Calculated properties

compound  symmetry  system  functional  electronic DOS in a window of about ±0.2 eV centered on the Fermi energy [states/eV per atom]  average vF [10⁵ m/s]  spin polarization near the Fermi level [%]  maximum spin magnetic moment on a single atom [μ_B]
intermetallic FeCoNi₂  No. 139  +1.2% biaxial strain parallel to (001)  AM05  0.792  2.975  -61.10  2.713